{"formula": "Mn3Fe2Co2", "sg": "Fmmm, no. 69", "case": "at a pressure of 3 GPa", "xc": "PBEsol", "density of states within about 0.2 eV of the Fermi level [states/eV per atom]": 1.600, "spin polarisation near the Fermi level [%]": 7.06, "largest spin moment on one atom [μB]": 2.213}
{"formula": "Sc4Mn2Fe2Si3Ge", "sg": "Pm, no. 6", "case": "biaxially strained by -3% in the (010) plane", "xc": "HSE06", "density of states within about 0.4 eV of the Fermi level [states/eV per atom]": 0.364, "spin polarisation near the Fermi level [%]": -31.83, "largest spin moment on one atom [μB]": 3.880}
{"formula": "In3GaTe4", "case": "2D form, uniaxial strain εxx = -0.75%, x ∥ shortest lattice vector", "xc": "r²SCAN", "hole mass (harmonic mean over directions) [m_e]": 2.780, "energy relative to the unstrained cell [meV/atom]": 0.365, "uniaxial stress, positive in tension [N/m]": -0.374}
{"formula": "L12 Ni3Fe", "sg": "Pm-3m, no. 221", "xc": "MN12-SX", "computed band gap [eV]": 0.00}
{"formula": "PtPd5Ni6", "sg": "Pmm2, no. 25", "xc": "PBEsol", "density [g/cm³]": 11.75, "mean distance to the nearest neighbour [Å]": 2.546, "lattice constant a [Å]": 2.657, "lattice constant b [Å]": 4.288, "lattice constant c [Å]": 13.38, "mean distance from the Pt site to its 12 nearest neighbours [Å]": 2.594}
{"formula": "La2Au6Al", "sg": "P-3m1", "case": "+1.6% uniaxial strain along [0001], other dimensions held", "xc": "r²SCAN", "mean distance to the nearest neighbour [Å]": 2.753, "shortest distance from Au to its first shell of neighbours [Å]": 2.626, "longest distance from Au to its first shell of neighbours [Å]": 3.411}
{"formula": "SrCaAg2F8", "sg": "I422, no. 97", "xc": "PBEsol", "remark": "doubtful: a missing or small moment may come from starting with too little spin, or none", "density of states within about 0.4 eV of the Fermi level [states/eV per atom]": 0.443}
{"formula": "LaY2Co4Ga2", "sg": "C2/m, no. 12", "xc": "WC", "remark": "doubtful: it includes the strain energy of another functional's geometry", "formation energy [eV per atom]": -0.30}
{"formula": "PS2", "sg": "P-3m1, no. 164", "case": "fixed AsS2 cell", "xc": "LDA", "density of states within about 0.2 eV of the Fermi level [states/eV per atom]": 0.432, "mean Fermi velocity [10⁵ m/s]": 5.659}
{"formula": "CoPtNi4Al8", "sg": "P2/m, no. 10", "xc": "PBEsol", "density of states within about 0.4 eV of the Fermi level [states/eV per atom]": 0.292}
{"formula": "Y4Zn3Ga", "sg": "R-3m", "xc": "r²SCAN", "lattice constant a [Å]": 5.039, "lattice constant c [Å]": 24.74, "density [g/cm³]": 5.689, "mean distance to the nearest neighbour [Å]": 3.060, "shortest distance from Y to its first shell of neighbours [Å]": 3.033, "longest distance from Y to its first shell of neighbours [Å]": 3.155}
{"formula": "CaIrSn2", "sg": "Cmcm", "xc": "PBEsol", "volume [Å³ per atom]": 21.8}